With ωB97X-D3(BJ), we obtain for the transition state of the gas-phase silylation Si(CH3)3(N(CH3)2) + SiH4 → CH3N(CH3)Si(CH3)2SiH3 + CH4 (on the singlet potential energy surface) a Si-C distance (breaking bond) of 2.23 Å, a Si-C Mayer bond order (breaking bond) of 0.50, a H-Si distance (breaking bond) of 2.06 Å, a H-Si Mayer bond order (breaking bond) of 0.32, a Si-Si distance (forming bond) of 2.88 Å and a Si-Si Mayer bond order (forming bond) of 0.42. With LC-ωPBE-D3(BJ)/SMD//B3LYP-D4, we obtain for hydrolytic cleavage of the indium–phosphorus bond of the InP model compound InCl2(H2O)-PH2 by H3O⁺ in aqueous acid (explicit solvation by 3 extra waters, 1 molar etchant, hydrolytic mechanism) (remark: this method missed its lab check; the change with temperature is unreliable; the metal has fewer neighbors than in many solids, so may react far more easily than its film; the metal may hold too few waters; ωB97M-V's barriers on metals are below measured ones) a log10 of the Eyring rate per bond in s⁻¹ (80 °C, 1 mol/L of etchant) of 1.8 and a log10 of the Eyring rate per bond in s⁻¹ (160 °C, 1 mol/L of etchant) of 1.9. With r²SCAN-D4//PBE0-D3(BJ), we obtain for the gas-phase reaction Al(CH3CH(CH2)CH3)2(N(CH3)2) → Al(CH3CH(CH2)CH3)(N(CH3)2)(CH3) + CH3CHCH2 (remark: not checked against measurements) a reaction enthalpy at 298 K of 77.9 kJ/mol. Calculations on a C atom (bonded to 3 H and Si; one of 3 alike) of intact adsorbed SiMe3(NMe2) on clean Rh(111) (θ = 1.01 nm⁻²) with PBEsol ΔSCF on r²SCAN+rVV10 geometries (remark: not checked against measurements) yield a core-level C 1s binding-energy shift (relative to C bonded to 3 H and Si in gaseous SiMe3(NMe2), after adding the adsorbate-free surface's work function) of -0.58 eV. Calculations on the gas-phase dissociative ionization e⁻ + Ti(OMe)4 → Ti(OMe)3⁺ + OCH3 + 2 e⁻ with PBE0-D3(BJ)//ωB97X-D3(BJ) (remark: not checked against measurements) yield a thermochemical threshold energy at 0 K of 10.44 eV. Calculations on the reaction Ru(dmbd)(CO)3 → Ru(dmbd)(CO)2* + CO (Ru(dmbd)(CO)3 = tricarbonyl(2,3-dimethylbutadiene)ruthenium) on hydroxylated m-ZrO2(-111) with 4.5 bridging OH/nm² (A = 1.33 nm², P = 10 Pa) with transition-state theory on optB88-vdW//r²SCAN+rVV10 (remark: r2SCAN+rVV10 missed its lab check on sticking probabilities) yield a Arrhenius activation energy of the reaction from the adsorbed state (250 °C) of 1.36 eV, a log10 of the rate constant of the reaction from the adsorbed state in s⁻¹ (250 °C) of -1.1, a log10 of the reverse rate constant in s⁻¹ (250 °C) of 11.3 and a log10 of the reaction probability per collision (250 °C) of -10.5. With DFT-HSE06, we obtain for a nitrogen vacancy (VN) in wurtzite aluminium nitride (N↑ − N↓ equivalent to 1 μB at q = +2 and 0 μB at q = +1) a mass-weighted displacement ΔQ between the charge states (+2/+1) of 2.72 amu^½ Å and a largest displacement of an atom between the charge states (+2/+1) of 0.41 Å. Calculations on the reaction N-H* + Ru(EtCp)2 → N-Ru(EtCp)* + EtCpH (Ru(EtCp)2 = bis(ethylcyclopentadienyl)ruthenium) at a full inhibitor layer of butyltrihydroxysilane (bound by Si(nBu)(OH)3 + NH2* → SiC4H11O3* + NH3; 3.4 per nm²) on amorphous Si3N4 with 4.3 NH2 and 4.3 NH per nm² (1.16 nm² cell, gas at 10 Pa) with transition-state theory on rev-vdW-DF2//r²SCAN+rVV10 (remark: not checked against measurements; from a constrained structure, not a true saddle; its edge-sharing tetrahedra may be unusually reactive; one patch of a glass that a learned potential made; the final products' energy is unknown; the slab has a lower form; with estimated vibrations) yield a log10 of the net rate per site in s⁻¹, ignoring competing reactions (150 °C) of -69.2, a log10 of the net rate per site in s⁻¹, ignoring competing reactions (250 °C) of -56.3 and a log10 of the net rate per site in s⁻¹, ignoring competing reactions (350 °C) of -47.4. With ωB97M-V without VV10//ωB97X-D3(BJ), we obtain for gaseous SiMe2F(NHSiMe3) (name: fluorodimethyl(trimethylsilylamino)silane) (remark: not checked against measurements) a mean static electronic polarizability of 17.6 Å³. With DFT-r2SCAN, we obtain for an O atom (bonded to 3 In and 1 Zn; 3.17 Å from the defect) at an O vacancy holding one H (charge +1; as H on metal; the missing O was bonded to 4 In; nearest metals In at 2.1 Å, In at 2.3 Å, In at 2.3 Å, In at 2.5 Å and Ga at 3.5 Å) in amorphous In-Ga-Zn oxide (In:Ga:Zn = 3:1:2) (remark: not checked against measurements; a learned potential made the glass; without the cell's charged background, about 0.2 eV higher per unit of positive charge; with the core hole its sign may differ) an initial-state O 1s binding-energy shift (relative to its element's mean in the defect-free film) of -0.05 eV and an initial-state O 1s binding-energy shift (relative to the same atom without the defect) of 0.09 eV. Calculations on the gas-phase reaction CrO2(OiPr)2 → CrO2H(OiPr) + Me2CO with transition-state theory on ωB97M(2)//PBE0-D3(BJ) (remark: not checked against measurements) yield a log10 of the high-pressure rate constant in s⁻¹ (200 °C) of -6.6, a log10 of the high-pressure rate constant in s⁻¹ (300 °C) of -3.0 and a log10 of the high-pressure rate constant in s⁻¹ (400 °C) of -0.5. With ωB97M-V/SMD//B3LYP-D4, we obtain for the third transition state of H3PO4-aided water attack on the silicon nitride model cluster Si(OH)3-NH2 in aqueous solution (Si–N cleavage pathway) (3 further explicit waters, etchant at 1 mol/L, associative path; at this point: Si-N breaks) a Si-N Wiberg bond order (bond to the leaving group) of 0.20, an intrinsic atomic orbital charge on the central Si of 1.90 e and an intrinsic atomic orbital charge on the leaving N of -0.82 e.